DFT results

Compound & Symmetry & System & Functional & ΔE$_{sub}$ [eV] \\
\hline
GaSbP$_{6}$ & R3m & Pb$_{\mathrm{Ga}}$, ε$_{biaxial}$ = +2%, strain plane (0001) in the ordered-cell basis, doping level 1/4 & PET-OMat-S (machine-learned potential) & 0.01 \\